Simulation summary

Formula & Symmetry & System & Method & Result \\
\hline
cubic tungsten oxide (WO₃) & Pm3̄m & Cd(W), 1 out of 8 & SCAN+rVV10 & substitution energy 12.73 eV \\
rhombohedral Al₂Mo₄W intermetallic & R3m & - & EAM (force field) & bulk modulus 182 GPa \\
orthorhombic NaHF₂ & Pnnm & - & r²SCAN & theoretical smallest direct gap 8.225 eV \\
orthorhombic In₂GaP₂Sb & Imm2 & Si(Ga), 1 out of 5 & r²SCAN & theoretical widest gap near the Fermi level 0.725 eV; theoretical gap between filled and empty levels 0.000 eV \\
rhombohedral tantalum sulfide (TaS₂) & R3̄m & Ge(S) (site 1 of 2), x_Ge = 6.25% & HISS & density of states within about 0.4 eV of the Fermi level 0.345 states/eV per atom \\
ZrNiAuAl & P-3m1 & (10-10) surface, 11.0 Å film & r²SCAN & surface energy 2.16 J/m² \\
hexagonal tin zinc selenide (SnZnSe₂) & P6₃mc & neutral Va(Sn), 32-atom supercell, referenced to the pure elements & rVV10 & defect formation energy 2.02 eV \\
tetragonal gadolinium copper oxide (GdCu₂O₄) & I4₁/a & N(O), 1 out of 16 & PBEsol & density of states within about 0.4 eV of the Fermi level 0.373 states/eV per atom; spin polarisation near the Fermi level 20.42 %; net spin moment of the cell 30.59 μB; largest spin moment on one atom 6.894 μB \\
BaSrNiF6 & P3m1 & - & WC & largest spin moment on one atom 1.678 μB \\
tetragonal CaMgYZn intermetallic & P4mm & (1 1 0) facet, 12.6 Å thick film & PBEsol & density of states within about 0.2 eV of the Fermi level 0.992 states/eV per atom \\
hexagonal titanium silicide (Ti₅Si₃) & P6₃/mcm & Li(Ti) (15-fold site), 1 out of 20 & r²SCAN & density of states within about 0.4 eV of the Fermi level 0.626 states/eV per atom \\
Ti2WC2 & R3m & Nb substituting for Ti (3-fold site), 1 in 14 & HSE06 & density of states within about 0.4 eV of the Fermi level 0.205 states/eV per atom \\